crystal  system  theory  remark  initial-state O 1s binding-energy shift (relative to its element's mean in the defect-free film) [eV]  initial-state O 1s binding-energy shift (relative to the same atom without the defect) [eV]
InGaZnO₄ with an amorphous structure  O atom (bonded to 2 In, 1 Ga and 1 Zn; 3.33 Å from the defect) at interstitial H (charge -1; as a hydroxyl; nearest metals Ga at 2.6 Å, Zn at 2.6 Å, Zn at 2.8 Å, In at 2.9 Å and In at 3.1 Å)  r2SCAN meta-GGA  not checked against measurements; a learned potential made the glass; metals trap two of the electrons, and in HSE06 such forms are almost never as stable as charge +1; without the cell's charged background, about 0.2 eV higher per unit of positive charge; with the core hole its sign may differ  -0.35  0.02